Computed values

| formula | symmetry | method | result | experimental value |
|---|---|---|---|---|
| tetragonal MnFe4Pd4Ni | P4mm | PBEsol | density 9.830 g/cm³; mean distance to the nearest neighbour 2.596 Å; lattice constant a 2.662 Å; lattice constant c 18.18 Å; mean distance from the Pd site to its 12 nearest neighbours 2.654 Å | - |
| tetragonal BiNbO4 (bismuth niobate) | I41/amd | r2SCAN | density 6.454 g/cm³; mean distance to the nearest neighbour 1.935 Å; lattice constant a 7.443 Å; lattice constant c 6.797 Å; mean distance from the Nb site to its 4 nearest neighbours 1.848 Å | BiNbO4 (phase not stated): density 7.297 g/cm³ (from XRD lattice parameters) |
| Ir7In | Fm-3m | r2SCAN | density 20.44 g/cm³; mean distance to the nearest neighbour 2.758 Å; lattice constant a 7.800 Å; mean distance from the Ir site to its 12 nearest neighbours 2.758 Å | - |
| antiperovskite Lu3AlC | - | r2SCAN | density 8.857 g/cm³; mean distance to the nearest neighbour 2.560 Å; lattice constant a 4.729 Å; mean distance from the Al site to its 12 nearest neighbours 3.344 Å | - |
| trigonal In2Mg2O5 | P-3m1 | r2SCAN+rVV10 | density 5.655 g/cm³; mean distance to the nearest neighbour 2.113 Å; lattice constant a 3.199 Å; lattice constant c 11.87 Å; mean distance from the Mg site to its 6 nearest neighbours 2.178 Å | - |
| rhombohedral NpB2Ge | R-3m | PBEsol | density 8.989 g/cm³; mean distance to the nearest neighbour 2.027 Å; lattice constant a 7.427 Å; lattice constant c 11.53 Å; mean distance from the Ge site to its 2 nearest neighbours 2.009 Å | - |
| monoclinic Y2Cd3Si2 | C2/m | r2SCAN | density 6.315 g/cm³; mean distance to the nearest neighbour 2.698 Å; lattice constant a 10.47 Å; lattice constant b 4.239 Å; lattice constant c 6.833 Å; β of the conventional cell 97.78 ° | - |
| BaRh3Cu2 | P6/mmm | r2SCAN | density 9.184 g/cm³; mean distance to the nearest neighbour 2.655 Å; lattice constant a 5.447 Å; lattice constant c 4.033 Å; mean distance from the Rh site to its 8 nearest neighbours 2.640 Å | - |
| cubic La3Cu4Sn4 | I-43m | r2SCAN | density 7.389 g/cm³; mean distance to the nearest neighbour 2.775 Å; lattice constant a 8.015 Å; mean distance from the Sn site to its 4 nearest neighbours 2.668 Å | - |
| tetragonal YOF (yttrium oxyfluoride) | P4/nmm | PBEsol | density 6.000 g/cm³; mean distance to the nearest neighbour 2.268 Å; lattice constant a 3.376 Å; lattice constant c 6.016 Å; mean distance from the Y site to its 9 nearest neighbours 2.376 Å | YOF (phase not stated): density 5.18 g/cm³ |
| orthorhombic Au7Cu | Fmmm | PBEsol | density 18.25 g/cm³; mean distance to the nearest neighbour 2.786 Å; lattice constant a 5.722 Å; lattice constant b 8.070 Å; lattice constant c 11.37 Å; mean distance from the Au site to its 12 nearest neighbours 2.856 Å | - |
| Sc6CSb | R-3 | r2SCAN | density 3.925 g/cm³; mean distance to the nearest neighbour 2.347 Å; lattice constant a 8.730 Å; lattice constant c 7.759 Å; mean distance from the Sc site to its first shell of neighbours 2.226 Å | - |